Calculated properties

We ran rev-vdW-DF2 on an antiparallel bilayer of CdI2-type ZnBr2 in AbC CbA stacking (bottom-up stacking notation, uppercase anions) (remark: not checked against measurements; sensitive to the choice of valence shells) and found that its relative energy ΔE (reference: AbC AcB stacking) is 53.19 meV per unit cell and its vertical separation between the closest atomic planes of neighboring layers is 3.812 Å.

When an antiparallel bilayer of CdI2-type ZnBr2 on PtSe2 midway between AbC AcB and AbC BaC stacking (stacking sequence read from the bottom up, capital letters denote anions, lattice-matched by strain) is calculated with r2SCAN+rVV10 (remark: not checked against measurements), the relative energy ΔE (reference: AbC AcB stacking) is 10.56 meV per unit cell, the vertical separation between the closest atomic planes of neighboring layers is 3.360 Å and the electrostatic potential of the top vacuum region relative to the bottom one is 157.4 mV.